First-principles data

ReTe2 (P-1) was studied in r2SCAN+rVV10, where its shear elastic modulus equals 26.2 GPa, its modulus of elasticity equals 65.5 GPa, its Poisson ratio equals 0.25, its theoretical density equals 9.40 g/cm3, its modulus of hydrostatic compression equals 30.4 GPa and its universal anisotropy factor A_U equals 9.8. Measurements on ReTe2 (orthorhombic, Pbca) find a density of 9.712 g/cm³ (calculated from lattice constants). C₈H₇BrO (Cc, no. 9) was studied in r2SCAN+rVV10, where its elastic stiffness constant C11 equals 37.0 GPa, its elastic stiffness constant C12 equals 3.2 GPa, its elastic stiffness constant C13 equals 9.6 GPa, its elastic stiffness constant C22 equals 17.2 GPa, its elastic stiffness constant C23 equals 8.5 GPa and its elastic stiffness constant C33 equals 17.6 GPa. Within r2SCAN+rVV10 shifted to the HSE06 gap, C12H16N2O12 (P-1) is found to have a static index of refraction (electronic only) of 1.63, an electronic dielectric constant of 2.67, an optical constant n at 589 nm of 1.66, a zero-frequency electronic birefringence Δn(0) of 0.232, a birefringence value (Δn) at λ = 589 nm of 0.248 and a V-number of 44. Rb₃NaBe₂H₈ (P3̄m1, no. 164) was studied in r2SCAN, where its ΔE_f equals -0.34 eV atom⁻¹.